Within r2SCAN ΔSCF on r2SCAN+rVV10 geometries, a surface O atom (bonded to H and Si, and to Al of the adsorbate; 3.3 Å below the adsorbate-free surface's top heavy atom) beside intact adsorbed AlCl3 on α-cristobalite SiO2(101) with 2.4 OSiMe3 and 2.4 OH per nm² (coverage 0.61 per nm²) (remark: its lab check passed, but had no case like this; one of several forms of this termination) is found to have an EB(O 1s) (adsorbate-free surface E_vac = 0, calibrated to one experimental line) of 539.69 eV, a binding energy offset of the oxygen 1s photoemission peak from the substrate's own peak of 2.43 eV, an O 1s CLS in the initial-state approximation, relative to the substrate peak of 2.21 eV and an O 1s XPS shift due to final-state effects, measured from the substrate's own peak of 0.22 eV.